Computed values

compound  space group  system  theory  remark  local moment on the W atom (charge -3, in its PAW sphere) [μB]
cristobalite-like germanium diselenide  I-42d  Wᵢ defect  r2SCAN+rVV10  the spin is unsure; a lower state may be missing  0.68